Compound	System	Functional	Remark	Result
Si(110) covered with hydrogen except at the reacting site	band of the symmetric Ge-H stretch of GeH3 bonded to Ge (one mode per cell) at the reacting site after the step GeH4(g) → GeH3* + H* (at two bonded surface atoms (bare Ge and bare Ge)), lateral cell size 1.3 nm²	r²SCAN+rVV10	not checked against measurements; the product may have lower forms	absolute IR intensity A per cell (E-field perpendicular to the surface) 44 km/mol
β-Si₃N₄(0001) with 6.0 NH₂/nm² and 6.0 NH/nm²	band of the scissor of NH2 bonded to Si (6 modes per cell) at the reacting site before the step N-H* + HfBr4 → N-HfBr3* + HBr, lateral cell size 1.5 nm²	rev-vdW-DF2	not checked against measurements	absolute IR intensity A per cell (E-field perpendicular to the surface) 180 km/mol
(101) surface of α-cristobalite SiO₂ with 4.9 Q³ silanols/nm²	band of the Si-O stretch of OH bonded to Hf and Si (one mode per cell) at the reacting site after the step O-H* + HfCp(NMe2)3 → O-Hf(NMe2)3* + CpH, lateral cell size 1.6 nm²	GGA-PBEsol	not checked against measurements; the product may have lower forms; rough, from few k-points	per-cell infrared absorption intensity summed over x and y in the surface plane 280 km/mol
(0001)-oriented α-Al₂O₃ with a hydroxylated surface (15.3 bridging OH sites/nm²)	band of the symmetric Ru-C stretch of C bonded to O and Ru (mixed with the symmetric Ru-C stretch of C bonded to three C and Ru; skeletal bend at C bonded to three C and Ru; one mode per cell) at the reacting site after the step Ru(dmbd)(CO)3 → Ru(dmbd)(CO)2* + CO (dmbd = 2,3-dimethylbutadiene), lateral cell size 1.4 nm²	rev-vdW-DF2	not checked against measurements; the product may have lower forms	absolute IR intensity A per cell (E-field perpendicular to the surface) 0.2 km/mol
(1̄11) facet of monoclinic HfO₂ hydroxylated to 2.3 terminal and 2.3 bridging OH sites per nm²	band of the Hf-O stretch of OH bonded to two Hf (mixed with the bend of OH bonded to two Hf; antisymmetric Hf-O stretch of O bonded to four Hf; the lower in wavenumber of 2 such; one mode per cell) at the reacting site before the step O-H* + O-Hf(OH)3* → (O)2Hf(OH)2* + H2O (earlier: HfCl4 binds at O-H and loses Cl as HCl, then H2O replaces the grafted group's Cl with OH, releasing HCl (three times)), lateral cell size 1.3 nm²	r²SCAN+rVV10	not checked against measurements; less sure, as it couples to atoms that were held	absolute IR intensity A per cell (E-field perpendicular to the surface) 2.0 km/mol
Ru(0001) (clean)	band of the Ru-C stretch of CH bonded to two C and Ru (mixed with the skeletal bend at CH bonded to two C and Ru; one mode per cell) at the reacting site before the step C5H5* + H* → CpH (earlier: CpH dissociates at a bond to H), lateral cell size 1.0 nm²	r²SCAN+rVV10	not checked against measurements	absolute IR intensity A per cell (E-field perpendicular to the surface) 0.0 km/mol